First-principles data

formula & symmetry & case & method & electron affinity (EA) [eV] \\
\hline
Ag₂HgSiTe₄ & I-42m, No. 121 & (112) face, Te-terminated, with Ag₂HgSi beneath, from the bulk band edges & HSE06 hybrid DFT & 5.3 \\
tin tetraborate & Pmn2₁, No. 31 & (010) face, terminated by Sn (out of SnB₂), with 2 O, 2 B (out of SnB₂) and O beneath, from the bulk band edges & r2SCAN meta-GGA & 1.2 \\